reaction PtO(OH)2(g) + e⁻ → PtO(OH)⁻(g) + OH(g) by r²SCAN-D4//ωB97X-D3(BJ) (remark: not checked against measurements) => E_th (thermochemical, 0 K) -0.35 eV
gas-phase ion-pair formation e⁻ + Hf(tBu)(OMe)3 → Hf(tBu)(OMe)2⁺ + OCH3⁻ + e⁻ by PBE0-D3(BJ)//ωB97X-D3(BJ) (remark: not checked against measurements) => E_th (thermochemical, 0 K) 9.22 eV